Simulation summary

Crystal  Space group  Case  Method  Result
tetragonal La2Pt4Al3Si (lanthanum platinum aluminum silicide)  #115  neutral La-site vacancy, supercell of 30 atoms  DFT (r2SCAN)  near-Fermi-level density of states (DOS, window half-width ≈ 0.4 eV) 0.547 states/eV per atom
Zr4Pd3PtSnGeSi2  Cm  -  DFT (r2SCAN)  ΔHf -0.91 eV per atom